DFT results

TiSi2 (Fddd), free-standing 1.7 nm thick (001) film, with a the shortest axis and c the longest, 8 atomic layers, with 5.1 H atoms/nm² adsorbed in an ordered layer on the top face, 300 K, current along [1-10] by DFT (r2SCAN) (remark: not checked against measurements) → Sharvin conductance per unit width with EF shifted by -0.2 eV 9.46 G₀/nm, Sharvin conductance per unit width with EF shifted by -0.1 eV 9.13 G₀/nm, Sharvin conductance per unit width with EF shifted by +0.1 eV 10.2 G₀/nm, Sharvin conductance per unit width with EF shifted by +0.2 eV 11.1 G₀/nm
GaAl7N8 (Cm), Mo_Al, atomically ordered alloy, substitution at the 4b Wyckoff site, 4 neighbouring N atoms, average site–N distance 1.89 Å by hybrid DFT (HSE06) → distance between Mo and its nearest neighbor N in the 0 charge state 2.04 Å, displacement of Mo from the lattice site in charge state 0 0.11 Å, distance between Mo and its nearest neighbor N in the -1 charge state 2.09 Å, displacement of Mo from the lattice site in charge state -1 0.13 Å, distance between Mo and its nearest neighbor N in the -2 charge state 2.16 Å, displacement of Mo from the lattice site in charge state -2 0.20 Å
sp²-bonded a-BN, one Cl2 molecule, lowest-energy interstitial site of one cell, centre 2.63 Å from the nearest pristine host atom, shortest contact with the host Cl···N 2.40 Å by r2SCAN+rVV10 (remark: not checked against measurements; the glass is a bond-switching model; for the intact gas, which may also react with the glass) → ΔE_sol (free gas → dissolved state, negative if exothermic) 0.49 eV, zero-point energy correction to the solution energy 0.04 eV
single Co adatom on the Ta_0.75Al_0.25 top layer of Ta(110) by r2SCAN+rVV10 (remark: the added element's arrangement is assumed) → nearest Ta neighbor distance in the transition-state geometry of the most favorable hop 2.40 Å, height above the topmost atom of the clean surface at the saddle point of the lowest-barrier hop 1.80 Å, QTAIM (Bader) charge at the saddle point of the lowest-barrier hop -0.45 e, absolute Hirshfeld spin moment of the adatom at the saddle point of the easiest hop 1.90 μB
H-terminated Si(100)-(2×1), one H per dimer atom, with 3.4 HCl per nm² adsorbed, removal of one surface atom as SiCl2(g), A = 1.18 nm² per surface cell by rev-vdW-DF2//r2SCAN+rVV10 (remark: not checked against measurements; a rebuilt layer, which a real surface needn't reach; an upper bound) → ΔE_rem (minimum over sites found, any ligands supplied by the surface) 1.78 eV
ZnO:Ti (P63mc, [Ti] = 2.6×10²¹ cm⁻³, 6.25% of Zn sites), periodic charge-neutral doping, pristine r2SCAN lattice constants, SOC not included by HSE06 on r2SCAN geometries (remark: not checked against measurements) → net magnetisation per impurity atom 1.2 μB, magnetisation projected onto the Ti atom 0.89 μB, magnetization on the sites adjacent to Ti 0.01 μB
dissociative attachment process e + NiBr(NH2) → Br⁻ + Ni(NH2) in the gas phase by PBE0-D3(BJ)//ωB97X-D3(BJ) (remark: not checked against measurements) → thermodynamic energy threshold E_thr at 0 K 0.47 eV
InGaZnO4 (amorphous, quench rate = 3 K/ps), O atom (bonded to 3 In and 1 Ga; 3.69 Å from the defect) at interstitial H (charge +1; as a hydroxyl; nearest metals Zn at 2.3 Å, Ga at 2.4 Å, In at 2.5 Å, In at 2.8 Å and Zn at 3.0 Å) by HSE06 on r2SCAN geometries (remark: such values missed their lab check; a learned potential made the glass; includes a lasting rearrangement of the glass; the sign means little, as η is near 1) → ¹⁷O NMR quadrupolar coupling parameter C_Q -2.90 MHz
monoclinic HfO2 (P21/c), Mg on Hf's site next to Si on Hf's site, charge -2, C1 symmetry by PBEsol at r2SCAN's lattice → mean Si–O distance (defect Si to 4 O neighbours) 1.681 Å
hydroxylated ZrO2(-111) in the monoclinic phase, with 4.5 bridging OH/nm², HfCl4 adsorbed on a full inhibitor layer of ethanol (bound by EtOH + OH* → C2H5O* + H2O; 4.5 per nm²), less one molecule per cell,, slab cell with a surface area of 1.33 nm² by transition-state theory on ωB97M-V//r2SCAN+rVV10 (remark: not checked against measurements; with estimated vibrations) → Arrhenius activation energy Ea,des for desorption of the intact molecule, T = 250 °C 3.21 eV, log10 k_des (k_des in s⁻¹) for desorption of the intact molecule at 150 °C -21.0, log10 k_des (k_des in s⁻¹) for desorption of the intact molecule at 250 °C -13.7, log10 k_des (k_des in s⁻¹) for desorption of the intact molecule at 350 °C -8.7
gas-phase reaction CH3CH(CH3)NCHCHO → CH3CHNCHCHO + CH3 by r2SCAN+rVV10//PBE0-D3(BJ) → ΔH_298K of reaction 248.3 kJ mol⁻¹
anion dissociation (ReO2F3⁻ → ReO2F2 + F⁻, gas phase) by ωB97M-V//ωB97X-D3(BJ) (remark: not checked against measurements) → D(0 K) 3.86 eV
tetragonal (P42/nmc) Hf0.5Zr0.5O2 with Mg on 3.12% of the cation sites and compensating vacancies on 1.56% of the O sites, clamped to the polar phase's (111) plane at +3% biaxial strain, in its own lowest orientation, one quasi-random Zr16Hf15MgO63 cell by r2SCAN+rVV10 (remark: the tetragonal cell is distorted, and is tetragonal only on average) → effective number of nearest neighbors of Mg 4.6, mean bond length at Mg sites 2.051 Å, effective number of nearest neighbors of Hf 6.4, mean bond length at Hf sites 2.129 Å, effective number of nearest neighbors of Zr 6.4, mean bond length at Zr sites 2.144 Å
In-Ga-Zn oxide (amorphous, 1:1:2 metal atomic ratio), O atom (of those within 4 Å) whose 1s level changes most at interstitial H (charge -1) by LAK ΔSCF on r2SCAN geometries (remark: not checked against measurements; a learned potential made the glass; some sites include a lasting rearrangement of the glass; most sites probably have a lower form) → 1σ spread of the O 1s core-level binding-energy shift over 21 sites 0.34 eV
isolated slab with 6 metal-atom layers built from bulk ferroelectric Pca21 Hf0.5Zr0.5O2 in the (001) orientation, polar axis along c, alternating Hf/Zr layers, 3 OH⁻ added to the positive face and 3 H⁺ to the negative face per 1×2 cell (53 Å²) by r2SCAN on r2SCAN+rVV10 geometries (remark: not checked against measurements; includes the effect of the field from its faces' net charge; rough, as the bare film leaves this phase) → adsorption energy ΔE_ads of H2O on the bare slab, normalized per pair of surface charges added (negative if stabilizing) -1.730 eV
β-tungsten monoboride by DFT (r2SCAN) (remark: not checked against measurements) → G/A (ballistic) across (111) 1.05 ×10¹⁵ S/m², average Sharvin conductance per unit area over all plane orientations 1.05 ×10¹⁵ S/m²
an O vacancy in amorphous In-Ga oxide (In:Ga = 1:2), 180-atom sample no. 4 by r2SCAN + transition-state theory (remark: a learned potential made the glass; not checked against measurements; corrected for the glass's own relaxation) → log₁₀(D / cm² s⁻¹) at 100 °C for EF = E_CBM, including trapping at q = 0 -16.4, log₁₀(D / cm² s⁻¹) at 200 °C for EF = E_CBM, including trapping at q = 0 -13.4, log₁₀(D / cm² s⁻¹) at 300 °C for EF = E_CBM, including trapping at q = 0 -11.5, log₁₀(D / cm² s⁻¹) at 400 °C for EF = E_CBM, including trapping at q = 0 -10.1
ZnF2(110) plus one ZnF2 unit, reaction ZnCl* + F* + SiCl4(g) → ZnCl2* + SiFCl3(g) at the added Zn atom (originally bonded to 5 F), A = 1.65 nm² per surface cell by ωB97M-V//r2SCAN+rVV10 (remark: not checked against measurements) → ΔE_rxn for the ligand-uptake step -0.86 eV
amorphous In-Ga-Zn oxide (In:Ga:Zn = 1:3:2), O atom (bonded to 3 Ga; to 1 In and 2 Ga without the defect; 3.36 Å from the defect) at an O vacancy (charge +2; the missing O was bonded to 1 In, 1 Ga and 1 Zn; nearest metals In at 2.4 Å, Zn at 2.4 Å, Ga at 3.2 Å, Ga at 3.3 Å and In at 3.4 Å) by LAK on r2SCAN geometries (remark: such values missed their lab check; a learned potential made the glass; includes a lasting rearrangement of the glass; the sign means little, as η is near 1) → ¹⁷O NMR quadrupolar coupling parameter C_Q 5.20 MHz
amorphous oxide of Ga and Zn in the atomic ratio 5:1, O atom (bonded to 3 Ga at 1.82 to 1.92 Å), no defects, quench #2 by LAK on r2SCAN geometries (remark: such values missed their lab check; a learned potential made the glass) → ¹⁷O NMR quadrupolar coupling parameter C_Q 4.00 MHz
polar dissociation of an isolated MoOCl3 molecule to MoOCl2⁺ and Cl⁻ by electron impact by PBE0-D3(BJ)//ωB97X-D3(BJ) (remark: not checked against measurements) → thermodynamic energy threshold E_thr at 0 K 9.03 eV
gaseous CrMe2, name: dimethylchromium by binary-encounter-Bethe (BEB) theory on Hartree-Fock orbitals with an ωB97M-V threshold (remark: not checked against measurements; its ionization threshold is unsure; Hartree-Fock's electronic state may differ from DFT's) → k_ion (Maxwellian electrons, kBT = 2 eV) 4.5e-16 m³/s, k_ion (Maxwellian electrons, kBT = 3 eV) 3e-15 m³/s, k_ion (Maxwellian electrons, kBT = 5 eV) 1.7e-14 m³/s, k_ion (Maxwellian electrons, kBT = 10 eV) 7.8e-14 m³/s
freestanding (110)-oriented rutile SnO2 (P42/mnm) film 4 cation layers thick, 2×1 in-plane cell, uptake of 2 HCl per face per 43 Å² by one-shot HSE06 on r2SCAN+rVV10 orbitals and geometries (remark: not checked against measurements; sensitive to the arrangement of H) → change in ionization potential relative to the bare film (from the bulk VBM, averaged over both surfaces) -0.15 eV
the reaction WBr2* + H* → WBr* + HBr* on Si-terminated tetragonal WSi2(112) by rev-vdW-DF2 (remark: this method missed its lab check; only an estimate, as no saddle converged) → reaction barrier referenced to the separately adsorbed reactants 1.60 eV